DFT results

## F6GaY (Fm-3m)
HISS results
calculated band gap: 10.20 eV

## PbSe3 (Pnma), neutral Pb vacancy, 32-atom cell, Pb-rich
r2SCAN+rVV10 results
formation energy: 1.96 eV